Simulation summary

At the LDA level, the (100) V5Pd7 surface (space group C2/m) (12.2 Å thin film) shows a near-Fermi-level density of states (DOS, window half-width ≈ 0.2 eV) of 1.167 states/eV per atom.